Computed values

crystal; symmetry; case; functional; remark; result
a single In adatom on Pt(111); -; -; transition-state theory on PBEsol with r2SCAN+rVV10's prefactor; "the same calculation in r2SCAN+rVV10 missed its lab check on barriers; only a scale, as the barrier is under 3 kT"; "hop frequency per pathway in the easiest direction at 250 °C 1.4e+11 s⁻¹; hop frequency per pathway in the easiest direction at 400 °C 2.4e+11 s⁻¹"
monoclinic HfO2(010) between TiN(001) electrodes; -; "Ti atom (bonded to 5 N at 2.05 to 2.12 Å; 2.3 Å from the defect's centre; in the electrode's outer plane) at an O vacancy (2.2 Å into the monoclinic HfO2(010) from the electrode's outer plane) in a stack"; PBEsol ΔSCF on r2SCAN geometries; "atoms' shifts narrowly missed their lab check; one small model of the interface; the stack has a lower, rebuilt form"; "XPS binding-energy shift of Ti 2p from the same atom's defect-free value -0.19 eV; Ti 2p ΔBE, initial-state part (with defect minus without, same atom) -0.24 eV; ΔEB^final(Ti 2p), screening term only, vs. the same atom without the defect 0.05 eV"
ordered In₀.₅Ga₀.₅As; -; As primary knock-on atom (PKA), CuAu-ordered ZB, first shell 2 Ga and 2 In, 144 atoms per supercell, 0 K, recoil direction roughly 3° from [1̄1̄1̄], 2° off the closest bond, b = 0.1 Å from the In atom 2.6 Å downstream, single run, ER = 11.9 eV; r2SCAN molecular dynamics; -; "recoil atom displacement after 7.11 fs 0.39 angstrom; recoil atom displacement after 9.25 fs 0.50 angstrom; recoil atom displacement after 13.91 fs 0.71 angstrom; recoil atom displacement after 20.15 fs 0.91 angstrom; recoil atom displacement after 27.17 fs 0.95 angstrom; recoil atom displacement after 39.95 fs 0.76 angstrom"
elementary step SiH₄* → SiH₃* + H* on the Co/Si-terminated CoSi(100) surface precovered by 1.3 iPr-amd nm⁻²; -; 1.56 nm² cell, iPr-amd: N,N'-diisopropylacetamidinate; harmonic transition-state theory on RPBE//rev-vdW-DF2; "it may split as it lands; the saddle has no imaginary mode on a rigid slab; the saddle is mainly another motion than the bond's breaking"; "log₁₀ of the forward rate constant kf (s⁻¹) at 200 °C 12.4; log₁₀ of the forward rate constant kf (s⁻¹) at 300 °C 12.4; log₁₀ of the forward rate constant kf (s⁻¹) at 400 °C 12.4"
β-Si3N4(0001) with 6.0 NH2 and 6.0 NH per nm²; -; "etch step (*N)SiF3 + HF(g) → *NH + SiF4(g) (HF breaking the last Si-N back bond; once the site has reacted with 2 HF; the site also has a dative bond), 1.50 nm² cell"; ωB97M-V//r2SCAN+rVV10 with a CCSD(T) cluster correction; "not checked against measurements; other bonds change too; the reference surface relaxed to a lower form"; "adsorption energy of the unreacted molecule (negative = exothermic) -0.66 eV; reaction energy from the separated reactants to the separated products -0.69 eV"
hexagonal HfB₂ (hafnium diboride); P6/mmm, No. 191; Mn-for-Hf substitution (Mn_Hf), chemical potentials bounded by the elemental phases or spontaneous vacancy formation, competing compounds not considered; PBEsol on r2SCAN geometries; "not checked against measurements; may not be converged with the cell's size"; "heat of solution of bulk manganese at the Hf-rich limit 3.53 eV; heat of solution of bulk manganese at the B-rich limit 0.29 eV"
amorphous ternary oxide containing indium and zinc in a mole ratio of 1 to 2; -; "O atom (neighbours Zn at 1.96 Å (which has 4 O), Zn at 1.98 Å (4 O), In at 2.14 Å (5 O), In at 2.46 Å (5 O); 3.73 Å from the defect) at an O vacancy (charge +2; the missing O was bonded to 5 Zn; nearest metals Zn at 2.0 Å, Zn at 2.1 Å, Zn at 2.1 Å, Zn at 2.5 Å and Zn at 2.5 Å), broadening of 1 eV, energy axis shifted so the ZnO peak matches experiment"; r2SCAN with half a core hole; "not checked against measurements; a learned potential made the glass; includes a lasting rearrangement of the glass"; "σ_peak (O K-edge absorption, 1st of 2 peaks) 0.87 Mb; O K-edge XANES peak height (absolute cross section, 2nd of 2 peaks) 1.09 Mb"
HF₂⁻ etching of the Si–As bond of SiF₃–AsH₂ in water, a cluster representation of arsenic-doped silicon; -; associative attack at 1 molar etchant, with 3 more water molecules included explicitly; r2SCAN-D4/SMD//B3LYP-D4; "this method missed its lab check; rough, as its top isn't a saddle"; "free energy of activation ΔG_act (25 °C, max. rise from reactants or any prior minimum) 29.5 kJ/mol; log₁₀(k_TST/s⁻¹) per bond (25 °C, [etchant] = 1 M) 7.6"
glassy La₂Si₂O₇; -; one H2O molecule; transition-state theory on rev-vdW-DF2 on r2SCAN+rVV10 geometries; "not checked against measurements; a learned potential made the glass; may hold only below about 10^-4 Pa; for the intact gas, which may also react with the glass; uncertain by an order of magnitude or more; a real film may be far more permeable; in some cells what the saddle joins is unconfirmed, or the barrier is only a lower bound for its path, or a lower path may be missing"; lg P at 25 °C (permeability P in mol/(m·s·Pa), dilute permeant, median over 5 cells) -32.4
the fifth transition state in the aqueous cleavage of the Si-N bond of Si(NHSiH3)F2-NHSiH3 (a cluster model of silicon nitride) by HF with HCl; -; "3 further explicit waters, etchant at 1 mol/L, its parts already together, associative path; at this point: Si-N breaks"; B3LYP-D4/C-PCM; -; "interatomic distance r(Si-N) for the bond to the departing group 3.372 angstrom; magnitude of the imaginary wavenumber 44 cm⁻¹"
Ir(acac)3 adsorbed on Zn-precovered Ir(111) (15.5 Zn/nm²); -; 1.61 nm² cell, acac: acetylacetonate; rev-vdW-DF2; this method missed its lab check on clean surfaces; adsorption energy E_ads (negative = bound) -0.50 eV
diamond cubic Si; Fd-3m; Pt on Si's site next to S on Si's site, charge +1, spin 1/2, about C1 symmetry, nucleus: Si with 3 Si at 2.34 to 2.37 Å and 1 Pt at 2.35 Å, 2.35 Å from the atom with the most spin; r2SCAN on HSE06 geometries; "rough, as it's sensitive to the k-mesh; the isotropic part lacks core polarization"; "isotropic ²⁹Si hyperfine parameter A_iso -106 MHz; anisotropic ²⁹Si hyperfine constant b (A∥ = a + 2b) -20.8 MHz"
AlN(101̄0) with all Al on-top sites singly occupied by NH₂ and all N on-top sites by H; -; band of the N-H stretch of NH bonded to three Al (one mode per cell) at the reacting site before the step N-H* + N-Hf(NH2)3* → (N)2Hf(NH2)2* + NH3 (earlier: HfCl4 binds at N-H and loses Cl as HCl, then NH3 replaces the grafted group's Cl with NH2, releasing HCl (three times)), cell area 0.9 nm²; rev-vdW-DF2; not checked against measurements; IIR per cell (E ⊥ surface) 4.0 km/mol
HCOOH(ads) on Rh(111) precovered with cyclopentadienyl (Cp) groups at 1.3 per nm²; -; surface cell area 1.57 nm²; rev-vdW-DF2; "this method missed its lab check on clean surfaces; an adsorbed state may be short-lived; the clean surface's cell may differ in width"; ΔΔE_ads vs. clean surface (positive = weaker binding) 0.06 eV
cubic AuAl₂ (gold dialuminide); Fm3̄m, No. 225; interstitial B diffusion, stable configuration: substitutional B on the Au sublattice plus the ejected Au atom; RPBE on rescaled r2SCAN geometries; "not checked against measurements; the lowest interstitial has a host atom off its site, which may take a high barrier to reach; the barrier differs much at the rougher settings that chose the path"; "migration energy for three-dimensional diffusion excluding zero-point energy 0.53 eV; 3D diffusion barrier with r2SCAN zero-point correction 0.51 eV"
hydroxylated α-Al₂O₃(0001), with 15.3 bridging OH per nm²; -; "reaction O-H* + O-Ti(OH)3* → (O)2Ti(OH)2* + H2O (condensation; following O-H* + TiCl4 → O-TiCl3* + HCl and then O-TiCl3* + H2O → O-TiCl2(OH)* + HCl and then O-TiCl2(OH)* + H2O → O-TiCl(OH)2* + HCl and then O-TiCl(OH)2* + H2O → O-Ti(OH)3* + HCl; the grafted Ti is bonded to one O and two OH of the surface), 1.37 nm² supercell"; HSE06-D3(BJ)//r2SCAN+rVV10; not checked against measurements; "barrier height ΔE‡ 0.58 eV; transition-state energy relative to the adsorbed products 0.42 eV; overall energy barrier including desorption (largest rise from any state to a subsequent one) 0.91 eV"
capacitor at V = 0 (film: wurtzite Ga₀.₆₇Sc₀.₃₃N (0001), both electrodes: NiAl (001) with Ni termination); -; abrupt-interface single-domain slab with 8 cation planes, minority cations forming ordered zigzag chains, film lattice imposed in plane on CsCl-type NiAl; PBEsol with a finer k-mesh on r2SCAN+rVV10 geometries; the same calculation in HSE06 missed its lab check; "electron barrier height for polarization directed away from the interface 1.81 eV; n-type SBH (polarization into the interface) 1.36 eV; hole barrier height for polarization directed away from the interface 1.23 eV; hole injection barrier at the electrode to which the polarization points 1.67 eV"
α-cristobalite SiO₂(101) with 4.9 single Si-OH groups per nm²; -; "reaction O-SnCl* + Sb(SiMe3)3 → O-Sn(Sb(SiMe3)2)* + SiMe3Cl (ligand swap with a co-reactant; following O-H* + SnCl2 → O-SnCl* + HCl; the grafted Sn is bonded to one O and one OH of the surface), 1.63 nm² surface cell"; transition-state theory on HSE06-D3(BJ)//r2SCAN+rVV10; not checked against measurements; "log10 of the surface reaction rate constant in s⁻¹, starting from the adsorbed state, at 100 °C -6.1; log10 of the surface reaction rate constant in s⁻¹, starting from the adsorbed state, at 200 °C -2.2; log10 of the surface reaction rate constant in s⁻¹, starting from the adsorbed state, at 300 °C 0.3; log10 of the surface reaction rate constant in s⁻¹, starting from the adsorbed state, at 400 °C 2.1"
aqueous cleavage of the Si-O bond of Si-OH at a bridgehead of the cage Si(OSiH2O)3SiH (a cluster model of SiO2) by water; -; pure water, 3 explicit water molecules added, via the associative pathway; PBE0-D3(BJ)/SMD//B3LYP-D4; this method missed its lab check; "Gibbs free energy of the reactant complex relative to the separated reactants at 25 °C 13.8 kJ/mol; relative free energy ΔG of the adduct IM1 at 25 °C (separated reactants taken as zero) 52.3 kJ/mol; Gibbs energy ΔG of the 2nd intermediate (addition complex) relative to the infinitely separated reactants at 25 °C 81.5 kJ/mol; relative free energy ΔG of the adduct INT3 at 25 °C with the separated reactants as reference 49.2 kJ/mol; Gibbs free energy of the fourth transition state (Si-O bond cleavage) relative to the separated reactants at 25 °C 53.6 kJ/mol; relative Gibbs energy of the post-reaction complex (25 °C, separated reactants as zero) 14.0 kJ/mol"
polar orthorhombic (Pca21) HfO2 with Mg on 3.12% of the cation sites, compensating vacancies on 1.56% of the O sites and uncompensated vacancies on 1.56% of the O sites; -; stress-free, one quasi-random Hf31MgO62 cell, uniform polarization reversal with the polar and spacer layers swapping roles; DFT (LDA); "the same calculation in r2SCAN+rVV10 missed its lab check; real films switch at far lower fields"; "forward-switching intrinsic Ec, from the steepest gradient of the energy–polarization path 16.3 MV/cm; ideal coercive field from the steepest point of the switching energy profile, backward 10.8 MV/cm"
a-InGaZnO (In:Ga:Zn = 1:4:1); -; "O atom (bonded to 2 Ga and 1 Zn; 2.69 Å from the defect) at an O vacancy (charge 0; the missing O was bonded to 3 Ga; nearest metals Ga at 1.5 Å, Ga at 1.6 Å, Ga at 2.6 Å, Ga at 3.5 Å and Zn at 3.5 Å)"; DFT (r2SCAN); "not checked against measurements; a learned potential made the glass; with the core hole its sign may differ"; "initial-state chemical shift of the O 1s binding energy from its mean in the defect-free film -0.50 eV; O 1s binding energy shift in the initial-state approximation, relative to the same atom without the defect 0.38 eV"
cubic C (carbon); Fd3̄m, No. 227; S-S pair (S_C–S_C), charge -1, spin 1/2, about Cs symmetry, nucleus: C with 3 C at 1.50 to 1.52 Å and 1 S at 1.78 Å, 1.78 Å from the atom with the most spin, mean of 2 alike; DD-PBE0 on HSE06 geometries; -; "isotropic ¹³C hyperfine coupling constant 20.2 MHz; dipolar part of the ¹³C hyperfine interaction, (A∥ − A_iso)/2 3.56 MHz; Voronoi spin population of the atom 0.037 electrons"
hexagonal La2O3; P-3m1; Be on La's site; G0W0 from r2SCAN + r2SCAN relaxation energies; "r2SCAN misplaces the host's 4f levels; the host's gap may be too narrow; the carriers probably lie mostly on the host's atoms; not converged with the cell's size; not checked against measurements"; trap level Et − Ev (+1/−1) 1.32 eV
Ti at the coincidence interface of Cu(111) with two sheets of 2H-MoS2; -; most compressed Cu site substituted (one solute per 1.04 nm²), 19:12 commensurate cells, misorientation 6.6°, MoS₂ strains -0.2% and -0.2%; r2SCAN+rVV10; "not checked against measurements; an idealized interface, with no sites tried inside the MoS2"; E_seg vs. substitutional solute in bulk Cu (E_seg < 0: segregation favored) 0.00 eV